Crystal	Case	Theory	Remark	Result
the gas-phase protolysis Ti(NH2)CpCl2 + NH3 → Ti(NH2)2CpCl + HCl	-	ωB97X-D3(BJ)	-	transition-state entropy at 298 K and 1 bar (relative to the separated reactants, singlet path, step 1 of 2) -156.5 J/(mol K); zero-point contribution to the transition-state enthalpy (relative to the separated reactants, singlet path, step 1 of 2) 5.4 kJ/mol
GaN(0001):F (3 F per 4 top Ga) + 7.6 HF nm⁻²	reaction HF(g) → HF(surface, split or whole), 1.05 nm² cell	rev-vdW-DF2//r2SCAN+rVV10	not checked against measurements; a rebuilt layer, which a real surface needn't reach; the polar slab has an unscreened field	mean reaction energy (from zero up to this coverage) -1.16 eV; mean reaction energy (from 5.7 per nm² up to this coverage) -0.97 eV
Mo(110)/amorphous SiO₂/Mo(110) with an excess of 1.8 O atoms nm⁻²	Mo atom (bonded to 1 C at 1.96 Å, 1 O at 2.22 Å and 6 Mo at 2.58 to 3.31 Å; bonded to the added C; in the electrode's outer plane) at interstitial C (0.3 Å outside the electrode's outer plane) in a stack	LAK ΔSCF on r2SCAN geometries	atoms' shifts narrowly missed their lab check; one small model of the interface; the stack has a lower, rebuilt form	core-level Mo 3d binding-energy shift (relative to the same atom without the defect) 0.30 eV
5-layer stack of H-MoTe2 in AbA CaC BcB CaC AbA stacking	sites lettered from the bottom, anions in capitals	HSE06 on r2SCAN+rVV10 geometries	not checked against measurements	computed band gap 1.3 eV
interstitial H in amorphous In2O3 (in cells of 150 atoms)	150-atom sample no. 1	HISS	a learned potential made the glass; the activation energy is too high, to judge by measurements on In-Ga-Zn oxides	long-range migration barrier from the deepest site (charge +1) 1.33 eV
gaseous AlH(NHtBu)	name: (tert-butylamido)hydridoaluminium	binary-encounter-Bethe (BEB) theory on G0W0 levels//ωB97X-D3(BJ)	this method missed its lab check	peak total electron-impact ionization cross section 18.2 Å²
WC-type TaN	diffusion of N-site P via N vacancies, path: the lowest for long-range travel within one plane	r2SCAN meta-GGA	a rival form or path lies close; a doubtful electronic state; not checked against measurements	lowest principal value of the saddle's elastic dipole less the ground state's orientation average (positive if it expands the crystal) -1.1 eV; middle principal value of the saddle's elastic dipole less the ground state's orientation average (positive if it expands the crystal) -0.4 eV; highest principal value of the saddle's elastic dipole less the ground state's orientation average (positive if it expands the crystal) 11.2 eV
amorphous In-Ga-Zn oxide (In:Ga:Zn = 1:4:1)	O atom (bonded to 1 In and 2 Ga at 1.78 to 2.15 Å), defect-free, quenched sample 4	LAK on r2SCAN geometries	such values missed their lab check; a learned potential made the glass	quadrupole coupling C_Q of ¹⁷O 4.71 MHz
polar o-phase (Pca21) ZrO₂ (001) film with 2 layers of metal ions and vacuum on both sides	polar axis c, with 2 H2O taken up on each face per 27 Å² cell	r2SCAN+rVV10	not checked against measurements; it may have no barrier to the lower form; only metastable	spacing between cation layers 1 and 2 (counted from the polarization's positive face) 2.601 Å
amorphous SiO₂ surface with 1.4 free OH/nm²	etch step (*O)3Si(OH) + HF(g) + HF(g) → (*O)2SiF(OH) + *OH + HF(g) (HF breaking the Si-O back bond, with a second HF as the proton's relay), at the Si that starts bonded to O at 1.62, O at 1.63, O at 1.65 and O at 1.66 Å, whose 1.66 Å bond breaks, 1.45 nm² cell	RPBE//r2SCAN+rVV10	not checked against measurements; one patch of a glass that a learned potential made; one site of one small amorphous model; the surface is metastable, as it has a lower form	co-adsorption energy of both molecules before reaction (negative if bound) -0.66 eV
amorphous In-Zn oxide (In:Zn = 1:5)	O atom (bonded to 4 Zn; 3.79 Å from the defect) at interstitial H (charge +1; as a hydroxyl; nearest metals Zn at 2.3 Å, Zn at 2.4 Å, Zn at 2.8 Å, Zn at 2.8 Å and Zn at 2.8 Å)	r2SCAN meta-GGA	not checked against measurements; a learned potential made the glass; without the cell's charged background, about 0.2 eV higher per unit of positive charge; with the core hole its sign may differ	initial-state O 1s binding-energy shift (relative to its element's mean in the defect-free film) 0.07 eV; initial-state O 1s binding-energy shift (relative to the same atom without the defect) 0.03 eV
isolated Hf adatom on the bare NiAl(110) surface	-	rev-vdW-DF2	the same calculation in r2SCAN+rVV10 missed its lab check on metal adatoms	adsorption energy from the free atom (negative if bound) -4.965 eV